{"compound": "bixbyite In2O3", "space_group": "Ia-3", "system": "Ga on In's site next to N on O's site, charge +3, spin 1, on the In site with 6 O at a mean 2.19 Å, about C1 symmetry, nucleus: In with 6 O at 2.09 to 2.48 Å, 3.36 Å from the atom with the most spin", "method": "r2SCAN on HSE06 geometries", "remark": "the ground state is unsure; the isotropic part lacks core polarization", "isotropic ¹¹⁵In hyperfine coupling a [MHz]": 5.58, "axial ¹¹⁵In hyperfine coupling b (A∥ = a + 2b) [MHz]": 2.83}